DFT results

crystal; case; theory; remark; result
oxygen vacancy near the a-SiO2/a-InGaZnO4 interface (model 2); layer: amorphous InGaZnO4, distance from interface 2: 4.4 Å, bonded atoms: 1 Ga + 1 In + 1 Zn; DFT (r2SCAN); "one site in one model; one charge is only metastable; the defect moves or rebonds away from this site; a nearby site is lower; a lower state of another sort isn't counted; not converged with the cell's size; a lower structure may be missing; the same calculation in HSE06 missed its lab check"; transition level above valence band of amorphous InGaZnO4 (+2/+1) 2.95 eV
H_i near the a-Al2O3/a-InGaZnO4 interface; 0.1 Å from interface 2 in a-Al2O3, bonded to 1 O for q = +1 and to 1 Ga for q = -1; TASK; "one site in one model; one charge is only metastable; its depth differs with its charge; the same calculation in HSE06 missed its lab check"; transition level above valence band of amorphous InGaZnO4 (+1/-1) 3.36 eV